Calculated properties

| Compound | Space group | System | Method | Remark | Result |
|---|---|---|---|---|---|
| Cd2SnHg3Te6 | #8 | at 2 GPa | DFT-r2SCAN | - | cell volume per atom 27.8 Å³ per atom |
| In3Ga2Sb5 | C2 | - | DFT-r2SCAN | - | E_f -0.23 eV/atom |
| KLiVF6 | #149 | - | DFT-r2SCAN | doubtful | reciprocal of the direction-averaged inverse hole effective mass 8.541 m0 |
| BaPd3Ge | #107 | - | DFT-PBEsol | - | cell volume per atom 20.1 Å³ per atom |